r2SCAN+rVV10 gives Sb3As (R-3m, #166) an average volume of antimony atoms by Bader partitioning of 27.3 Å3 and an average volume of arsenic atoms by Bader partitioning of 24.1 Å3.

r2SCAN+rVV10 gives ErPuI6 (R-3, #148) (remark: 4f levels left out) a theoretical minimum vertical gap between the valence and conduction bands of 1.03 eV.

r2SCAN+rVV10 gives Rb2TcBr5Cl (I4mm, #107) a mn* parallel to the (001) plane of 2.6 m₀ and an electron effective mass along the c axis of 1.4 m₀.

r2SCAN+rVV10 predicts that RaPtCl5 (C2/c) has an electron effective mass along the c axis of 0.040 m₀ and an effective electron mass in the b direction of 7.7 m₀.

DFT (r2SCAN) predicts that Ca2Pt3AuZn4 (P-4m2, #115) has a theoretical band gap Eg of 0.00 eV.

DFT (r2SCAN) predicts that YNiAuIn (F-43m, #216) has a NN Ni–In separation of 2.91 Å, a NN Y–Au separation of 2.91 Å and a NN Y–Ni separation of 2.91 Å.

DFT (r2SCAN) gives CdSeO3 (Pnma, #62) a bulk/shear modulus ratio of 2.62, a longitudinal wave velocity of 4.67 km s⁻¹, a speed of sound (transverse waves) of 2.35 km s⁻¹, an average elastic wave velocity vm of 2.63 km s⁻¹, a Debye temp. of 328 K and a minimum phonon thermal conductivity of 0.91 W/m-K.

r2SCAN+rVV10 predicts that RbAg3ZrS4 (P-43m, #215) has an energy separation between the two highest valence bands of 0.00 eV.

DFT (r2SCAN) gives Ca2Ti6O11N2 (Cm, #8) a convex hull distance ΔE_hull of 69 meV atom⁻¹, a cohesive energy per atom of 6.53 eV atom⁻¹ and a density of 3.72 g/cc.

DFT (r2SCAN) predicts that K3TcH8 (I-42m, #121) has a CBM effective mass of 1.50 m₀.

DFT (r2SCAN) predicts that Ir3InAl2 (P4/mmm, #123) has an Ir-5d N(EF) per eV per Ir atom of 0.41, an In-5s N(EF) per eV per In atom of 0.011, an In-5p N(EF) per eV per In atom of 0.13 and an Al-3p N(EF) per eV per Al atom of 0.095.

DFT (r2SCAN) predicts that TmAuAl (Pnma, #62) has an abs. cross section per particle volume (small sphere in water, 400–700 nm) of 21 μm²/μm³ and an abs. cross section per particle volume (small sphere in water, 700–1350 nm) of 5.7 μm²/μm³.

DFT (r2SCAN) predicts that MnCo3 (I4/mmm, #139) has an E_form of 0.03 eV atom⁻¹.

DFT (r2SCAN) predicts that RaSrP6 (Cm, #8) has an electron density-of-states effective mass of 0.26 m₀, a conduction-band effective DOS at 300 K of 3.4e+18 per cm³, an energy distance from the lowest conduction band to the next of 0.60 eV, an effective mass (holes) of 0.39 m₀, a density of states effective mass of holes of 1.1 m₀ and a NV (300 K) of 2.9e+19 per cm³.

DFT (r2SCAN) predicts that Au6ZnAl (P-6m2, #187) has an electronic density of states N(EF) with SO coupling of 0.29 per eV per atom.

DFT (r2SCAN) gives LaNi4Sn2 (I4/mcm, #140) a ρλ product along the least favorable axis of 21.5 ×10⁻¹⁶ Ω m².

DFT (r2SCAN) predicts that Y2RhCuAl4 (Amm2) has a compression modulus of 94 GPa.

DFT (r2SCAN) predicts that PtSiS (Pbca, #61) has a 5d-projected electron count per Pt site in the occupied bands of 8.8, a Pt 5d-band center vs. VBM (occupied states) of -3.72 eV, a 3p-projected electron count per Si site in the occupied bands of 2.5, a Si 3p-band center vs. VBM (occupied states) of -4.03 eV, a 3p-projected electron count per S site in the occupied bands of 4.6 and a S 3p-band center vs. VBM (occupied states) of -3.79 eV.

DFT (r2SCAN) gives Ti4Rh3 (R-3, #148) a Ti-3d N(EF) per eV per Ti atom of 0.92 and a Rh-4d N(EF) per eV per Rh atom of 0.64.

r2SCAN+U+rVV10 predicts that RbKMnBr4 (P2_1/m, #11) has a 4p-projected electron count per Rb site in the occupied bands of 6.0, a Rb 4p-band center vs. VBM (occupied states) of -9.49 eV, a 3p-projected electron count per K site in the occupied bands of 6.0, a K 3p-band center vs. VBM (occupied states) of -12.23 eV, a 3d-projected electron count per Mn site in the occupied bands of 5.2 and a Mn 3d-band center vs. VBM (occupied states) of -2.82 eV.

r2SCAN+rVV10 gives Ba4AuSe3 (Pm-3m) a reflectivity at 450 nm of 23 %, a reflectivity at 550 nm of 18 %, a reflectivity at 633 nm of 16 % and a reflectivity at 650 nm of 16 %.

DFT (r2SCAN) predicts that Ba2Ag5Ga4 (Fmmm, #69) has an unscreened free-carrier plasma energy ħω_p of 3.56 eV, a smallest principal Drude plasma energy ħω_p of 3.36 eV, a first (lowest) plasmon energy of 9.23 eV, a negative of the ratio of the real to the imaginary part of the permittivity at 633 nm of 0.52, an absorptance averaged over the solar spectrum in the opaque limit of 37 % and a T_lum (film thickness 10 nm) of 30 %.

r2SCAN+rVV10 predicts that KEuPS4 (Pnma) has an effective electron mass in the b direction of 0.55 m₀ and an electron effective mass along the c axis of 0.97 m₀.

DFT (r2SCAN) gives Cu8GaAl2 (C2/m, #12) an elastic constant C44 of 87.2 GPa, an elastic constant C55 of 25.4 GPa, an elastic constant C66 of 91.4 GPa, an elastic constant C15 of -28.7 GPa, an elastic constant C25 of 10.9 GPa and an elastic constant C35 of 18.0 GPa.